Simulation summary

Q: What does PBEsol give for YPtSi2 (yttrium platinum silicide) (No. 63)?
A: The formation energy is -1.0 eV per atom.

Task: estimate the HSE06 result for Sn3Pb3SeSTe4 (Pm) (1 + 1 superlattice).
Answer: formation energy -0.4 eV per atom

Task: estimate the PBEsol result for Pb2CdSe3 (lead cadmium selenide) (No. 71).
Answer: formation energy -0.5 eV per atom

Task: estimate the r2SCAN result for ordered ZnS0.5Te0.5 (No. 122).
Answer: volume 24 Å³ per atom

Q: What does LDA give for TiPdNiAl (F-43m)?
A: The density of states within about 0.4 eV of the Fermi level is 0.759 states/eV per atom.

Q: What does PBEsol give for the Co-Ag-Cu compound CoAgCu4 (No. 38) (superlattice with 1/1 periodicity)?
A: The formation energy is 0.2 eV per atom.

Q: What does r²SCAN+D3(BJ) give for CsLuTe2 (R-3m)?
A: The hole mass (harmonic mean over directions) is 0.337 m_e.

Q: What does LDA give for ferroelectric lithium metatantalate (No. 161) (remark: doubtful: it includes the strain energy of another functional's geometry)?
A: The formation energy is -3.1 eV per atom.
In the lab, it shows a formation enthalpy of -1419.2 kJ/mol (hexagonal, 298 K).

Task: estimate the r2SCAN result for Ag2SnP2 (silver tin phosphide) (No. 164).
Answer: density of states within about 0.4 eV of the Fermi level 0.367 states/eV per atom

Task: estimate the HSE06 result for Mo2SiP (No. 26) (superlattice with 1/1 periodicity).
Answer: volume 14 Å³ per atom

Q: What does r2SCAN give for MgPb2SnSe2S2 (No. 8) (superlattice with 1/1 periodicity)?
A: The volume is 25 Å³ per atom.

Q: What does BLYP give for ordered Zn0.5Cd0.5Se (No. 160) (superlattice with 1/1 periodicity)?
A: The shear modulus (Hill average) is 17.83 GPa, the Young's modulus (Hill average) is 46.91 GPa, the transverse speed of sound in a polycrystal is 1.906 km/s and the elastic Debye temperature is 208.2 K.